First-principles data

The (211) surface of KNbO3 (potassium niobium oxide) (Pm-3m, No. 221) was studied in DFT (r2SCAN), where its surface formation energy equals 0.84 J/m².
GaFe3Ta2(10-12) surface (P6_3/mmc, No. 194) was studied in DFT (r2SCAN), where its surface formation energy equals 2.81 J/m².
Tl2IrMg6(0001) surface (P-62m, No. 189) was studied in DFT (r2SCAN), where its surface formation energy equals 0.80 J/m².
Within DFT (r2SCAN), Fe17Gd2C3(12-32) surface (R-3m, No. 166) is found to have a surface formation energy of 2.32 J/m².
Within DFT (r2SCAN), CuGdLiTe4(101) surface (Pmm2, No. 25) is found to have a surface formation energy of 0.11 J/m².
Within DFT (r2SCAN), the (011) surface of BaIn2Te4 (Cccm) is found to have a surface formation energy of 0.20 J/m².
Within r2SCAN+rVV10, Mg4Te3Se(100) surface (P-4m2, No. 115) is found to have a surface formation energy of 0.49 J/m².
SrNaBP2O8(100) surface (Cc, No. 9) was studied in DFT (r2SCAN), where its surface formation energy equals 0.63 J/m².
Ga8NiSc2(100) surface (P4/mmm, No. 123) (spin polarisation off) was studied in DFT (r2SCAN), where its surface formation energy equals 1.11 J/m².
The (0001) surface of Ta8Ru (R-3) was studied in r2SCAN+rVV10, where its surface formation energy equals 3.20 J/m².
The (01-12) surface of Ta4Nb4Ru (R3) was studied in r2SCAN+rVV10, where its surface formation energy equals 3.07 J/m².
Within DFT (r2SCAN), BaLaCuO5B(100) surface (P4bm, No. 100) is found to have a surface formation energy of 1.02 J/m².
Ga2As2Te5(0001) surface (P-3m1, No. 164) was studied in r2SCAN+rVV10, where its surface formation energy equals 0.03 J/m².
The (100) surface of SnBr2 (stannous bromide) (Pnma, No. 62) was studied in r2SCAN+rVV10, where its surface formation energy equals 0.17 J/m².
Within DFT (r2SCAN), Al3CuNb2(310) surface (P4_332, No. 212) is found to have a surface formation energy of 2.38 J/m².
The (10-13) surface of CaCdSeS (P3m1) was studied in DFT (r2SCAN), where its surface formation energy equals 0.47 J/m².
Nb2Sr6O11(1-11) surface (P1, No. 1) was studied in r2SCAN+rVV10 (remark: may be polar), where its surface formation energy equals 1.29 J/m².
GaNb4C2(131) surface (Cmcm, No. 63) was studied in DFT (r2SCAN), where its surface formation energy equals 2.40 J/m².
The (10-11) surface of ZrMn6Ga2Sn4 (P6/mmm) was studied in DFT (r2SCAN), where its surface formation energy equals 1.03 J/m².
Within DFT (r2SCAN), L12 Rh3Ta(111) surface is found to have a surface formation energy of 2.61 J/m².
Within DFT (r2SCAN), the (100) surface of TmVO4 (I41/amd) is found to have a surface formation energy of 0.68 J/m².
The (103) surface of ZnMn2O4 (I41/amd) was studied in DFT (r2SCAN) (remark: may be polar), where its surface formation energy equals 1.20 J/m².
Within DFT (r2SCAN), Be2ZnS3(101) surface (Cc, No. 9) is found to have a surface formation energy of 0.62 J/m².
Within DFT (r2SCAN), the (111) surface of Au(NO2)(NO3)4 (nitryl tetranitratoaurate) (P2_1/c, No. 14) is found to have a surface formation energy of 0.14 J/m².
The (201) surface of Sm2Cu2Cd (P4/mbm) was studied in DFT (r2SCAN), where its surface formation energy equals 1.03 J/m².
Within DFT (r2SCAN), TlHf2C MAX phase(10-11) surface is found to have a surface formation energy of 1.99 J/m².
Within DFT (r2SCAN), CsCl-type ZnZr(100) surface is found to have a surface formation energy of 1.99 J/m².
Within DFT (r2SCAN), InPd2Y(20-23) surface (P6_3/mmc, No. 194) is found to have a surface formation energy of 1.29 J/m².
Pd5Te6(11-1) surface (C2/m, No. 12) was studied in r2SCAN+rVV10, where its surface formation energy equals 0.52 J/m².
orthorhombic tellurium(VI) fluoride(011) surface was studied in r2SCAN+rVV10, where its surface formation energy equals 0.12 J/m².
VNb8(001) surface (I4/mmm, No. 139) was studied in DFT (r2SCAN), where its surface formation energy equals 2.44 J/m².
Within DFT (r2SCAN), the (111) surface of half-Heusler TaCoSn (F-43m) (no spin) (remark: may be polar) is found to have a surface formation energy of 2.31 J/m².